Computed values

Calculations on OsSb$_{2}$(010) [Pnnm] grown on ZnSiN$_{2}$(100) [Pna2$_{1}$] with r2SCAN+rVV10 with HSE06 band edges yield a valence band offset (film relative to the substrate) of 1.88 eV and a conduction band offset (film relative to the substrate) of -2.11 eV.